Calculated properties

HSE06 hybrid DFT predicts that Ni2PdIn (P4/mmm) (on the lattice of Ni2AuIn) (remark: doubtful) has a minimum optical phonon frequency ω_min at the Γ point (imaginary modes negative) of 102.1 cm^-1.